Simulation summary

DFT (PBEsol) run on Sc2Rh4ZnGa [P4/mmm] finished: electronic DOS in a window of about ±0.4 eV centered on the Fermi energy = 0.340 states/eV per atom
optB88-vdW run on VPd2Au2 [I4/mmm, No. 139] finished: electronic DOS in a window of about ±0.2 eV centered on the Fermi energy = 0.872 states/eV per atom